DFT results

Formula	System	Method	Remark	Net spin on the atom (in its Voronoi cell) [electrons]
baddeleyite-type hafnium dioxide	In-Al pair (In(Hf)–Al(Hf)), charge -1, spin 1/2, about C1 symmetry, nucleus: Hf with 7 O at 2.04 to 2.25 Å, 6.69 Å from the atom with the most spin	r2SCAN on HSE06 geometries	this charge is never the stable one	0.000
4H-silicon carbide	Mg-Mg pair (Mg(Si)–Mg(Si)), 4H polytype, charge +1, spin 5/2, on the hexagonal site of Si and the quasi-cubic site of Si, about Cs symmetry, nucleus: C with 2 Si at 1.81 to 1.82 Å and 2 Mg at 2.06 to 2.08 Å, with the most spin	r2SCAN on HSE06 geometries	-	0.665